Calculated properties

monoclinic AgCuSiSSe2 in P21
functional: r2SCAN
strong-absorption onset (α = 10 μm⁻¹): 2.040 eV
spectral reflectance at 589 nm: 32.17 %
index of refraction at 589 nm: 3.508
k (589 nm): 0.605
index of refraction at 193 nm: 2.119
k (193 nm): 1.578

CuIn4MnSe8 in R3m
functional: PBEsol
cell volume per atom: 24.0 Å³ per atom

trigonal Ac2SiI2 in P-3m1
functional: rev-vdW-DF2
calculated E_gap: 0.29 eV

trigonal TaTi2Se2Te4 in P3m1
functional: r2SCAN+rVV10
calculated density: 6.554 g/cm^3
mean nearest-neighbor separation: 2.721 Å
a-axis length: 3.638 Å
c: 20.89 Å
mean Ta-site bond distance (CN = 6): 2.787 Å